Simulation summary

initially bare Si(100), with buckled dimers (p(2×2)), after adding 16.9 F per nm², one impact of a neutral 25 eV Ar atom, incident along the normal, aimed at a point 0.1 Å from the highest Si atom, on a line that passes 1.43 Å from F 0.7 Å above the top and 1.53 Å from F 0.7 Å above the top, slab at 0 K, at the moment of the greatest force on the projectile | r2SCAN molecular dynamics (remark: the total energy wasn't well conserved; one trajectory, not a mean) | E_kin,proj: 4.30 eV